Simulation summary

crystal; space group; system; theory; result
SnKP; P63mc, No. 186; on the lattice of KSnAs; HSE06@PBE; calculated band gap Eg 0.80 eV
NiCo2FeB4; Pm, No. 6; -4.5% biaxial strain in the (100) plane; revPBE; net magnetization 0.03 μB per atom
NbHfNO3; P21, No. 4; -; GGA-PBEsol; "arithmetic mean of the Voigt and Reuss shear moduli 111.9 GPa; E_VRH 289.2 GPa; Poisson's ratio νH in the Hill approximation 0.292; polycrystalline longitudinal elastic wave velocity vl 6.733 km s⁻¹; vt (polycrystal) 3.651 km s⁻¹"
ScLiBa2O4; P4/mmm, No. 123; -; GGA-PBEsol; "cell length a 4.109 Å; c 8.001 Å; volumetric mass density 4.801 g/cm^3; mean nearest-neighbor separation 2.120 Å; shortest center-to-vertex distance in the O coordination polyhedron 1.771 Å; longest O bond length in the first coordination shell 2.054 Å"
SnCd2S3; P-3m1, No. 164; -; PET-OMat-S (machine-learned potential); V/N 22.2 Å³ per atom
Pb2HfSnO6; C2/m; -; DFT-LDA; ΔHf -2.27 eV atom⁻¹
Al2LuLaO6; I-42m, No. 121; -; PET-OMat-S (machine-learned potential); V/N 10.6 Å³ per atom
Sc3GaN4; P-43m, No. 215; -; GGA-PBE; "arithmetic mean of the Voigt and Reuss shear moduli 46.61 GPa; E_VRH 126.1 GPa; single-crystal elastic constant C11 176.8 GPa; single-crystal elastic constant C12 124.9 GPa; single-crystal elastic constant C44 68.94 GPa"